* Cu3Au5 (Amm2): r2SCAN meta-GGA density of states within about 0.4 eV of the Fermi energy 0.288 states/eV per atom
* rhombohedral SbSe$_{2}$ (R-3m): rVV10 density of states within about 0.2 eV of the Fermi energy 0.718 states/eV per atom
* Mn2Co4AlGe (R-3m): DFT (PBEsol) density of states within about 0.4 eV of the Fermi energy 0.481 states/eV per atom, degree of spin polarisation around E$_{F}$ 73.30 %, highest spin moment of any atom 2.779 μ_B
* Ti2CrRh (P4/mmm), neutral Cr vacancy, 32-atom cell: r2SCAN meta-GGA average displacement of first-nearest-neighbor atoms away from the defect site -0.058 angstrom, largest displacement of a host atom 0.058 angstrom
* Mg4VO5 (I4/m), (001) surface, 4.2 Å film: r²SCAN+D3(BJ)-ATM (remark: not the ground state) electron affinity (EA) 1.63 eV
* hexagonal Hf$_{2}$AsP (P6$_{3}$/mmc), (11-20)-oriented surface, t$_{film}$ = 7.4 Å: r2SCAN meta-GGA density of states within about 0.2 eV of the Fermi energy 0.486 states/eV per atom
* Rb2AgBiCl6 (I4/m), (100) surface, 7.3 Å film: HSE06 hybrid DFT average nearest-neighbor distance 2.670 angstrom, distance between the top and bottom atomic planes of the slab 6.979 angstrom, smallest interatomic separation 2.376 angstrom
* VMo11, (001) film, about 13 Å thick ({110} on the underlying cubic axes): DFT (PBEsol) density of states within about 0.2 eV of the Fermi energy 0.714 states/eV per atom